Computed values

We ran HSE06+D3(BJ) on HfZrTi2S4Se4 [C2/m] (under an applied pressure of 4 GPa) (remark: doubtful: the k-points may have missed a band edge, or a crossing of bands) and found that its theoretical minimum direct energy gap is 0.205 eV.
We ran Stillinger-Weber (force field) on Zn4S2SeTe [I-42m] and found that its atomic volume is 22.8 Å³ per atom.
When C2N2S2Se [Pnma] is calculated with r2SCAN+D4, the reciprocal of the direction-averaged inverse hole effective mass is 2.310 m_0.
When HgZn2SeTe2 [P3m1] is calculated with LC-ωPBE, the theoretical bandgap is 5.12 eV.
When Ba2SrCdTe4 [Imma] (Imma ordered phase, 62% dissimilar pairs) is calculated with DFT-LDA (remark: doubtful: it includes the strain energy of another functional's geometry), the total energy with respect to the P2/m-ordered phase is 12.56 meV atom⁻¹.
When a free-standing 2D crystal of WS2 (under an in-plane biaxial strain of -1%) is calculated with WC, the CBM depth below vacuum is 3.64 eV.
We ran PBEsol0 on SnZn5Se2Te4 [P3m1] and found that its theoretical bandgap is 1.08 eV.
When InScN2 [P-6m2] is calculated with SevenNet-l3i5 (machine-learned potential), the atomic volume is 14.3 Å³ per atom.